[r²SCAN] Nb5Ga3 (I4/mcm): magnetic moment = 0.00 μ_B/atom
[r²SCAN] LaTiOsO6 (C2/m): magnetic moment = 0.00 μ_B/atom
[r²SCAN] La2GaSi2 (Immm): magnetic moment = 0.00 μ_B/atom
[optB86b-vdW] SnP4F2 (Pm): magnetic moment = 0.00 μ_B/atom
[r²SCAN] CsTl3F4 (P6_3mc): magnetic moment = 0.00 μ_B/atom
[r2SCAN+rVV10] Cs3SbS2F4 (Pc): magnetic moment = 0.00 μ_B/atom
[r²SCAN] rock salt PuP (remark: the magnetic order is undecided): magnetic moment = 2.50 μ_B/atom; vs measured: saturation moment per atom = 0.21 μB (NaCl type, magnetization)
[LAK] KNaLiP (P21/m): magnetic moment = 0.00 μ_B/atom
[r²SCAN] NdCd (Pm-3m) (remark: 4f moments left out): magnetic moment = 0.26 μ_B/atom
[r²SCAN] LiMnNi2 (Fm-3m): magnetic moment = 1.14 μ_B/atom
[r²SCAN] Mn4O3 (P-42m): magnetic moment = 0.00 μ_B/atom
[GGA-PBE] NaNbO2 (P6_3/mmc): magnetic moment = 0.00 μ_B/atom